Formula, Symmetry, Method, Volume [Å3/atom]
WMoNiAl, No. 216, EAM (force field), 15